First-principles data

Task: estimate the HSE06 ΔSCF on r²SCAN geometries result for the nearest metal to an H on metal at interstitial H (charge -1) in In-Ga-O in the amorphous phase (In:Ga at. ratio 3:1) (remark: not checked against measurements; a learned potential made the glass; without the cell's charged background, about 0.2 eV higher per unit of positive charge; some sites aren't minima in HSE06; some sites include a lasting rearrangement of the glass; most sites probably have a lower form).
Answer: In 3d BE shift vs. the defect-free film's In mean (average of 13 In sites) -0.30 eV, min. ΔBE(In 3d) (13 In sites, vs. mean In BE of the defect-free film) -0.61 eV, In 3d binding energy minus its mean over In atoms in the defect-free film, highest of 13 sites where the atom in question is In 0.12 eV, In 3d core-level shift (CLS) from the mean In 3d binding energy of the defect-free film, averaged over the 4 sites with 4 O and 1 H nearest neighbours -0.04 eV and In 3d core-level shift (CLS) from the mean In 3d binding energy of the defect-free film, averaged over the 8 sites with 5 O and 1 H nearest neighbours -0.43 eV

Task: estimate the LAK ΔSCF on r²SCAN geometries result for an In atom (neighbours O at 2.06, 2.09, 2.12, 2.15 and 2.17 Å; nearest metal In at 3.23 Å; 3.88 Å from the defect) at interstitial H (charge +1; as a hydroxyl; nearest metals Ga at 2.4 Å, In at 2.6 Å, In at 2.9 Å, In at 3.1 Å and In at 3.3 Å) in amorphous InGaZnO_x (In/Ga/Zn molar ratio 10/1/1) (remark: not checked against measurements; a learned potential made the glass; includes a lasting rearrangement of the glass; without the cell's charged background, about 0.2 eV higher per unit of positive charge).
Answer: In 3d core-level shift (CLS) from the mean In binding energy in the pristine film 0.13 eV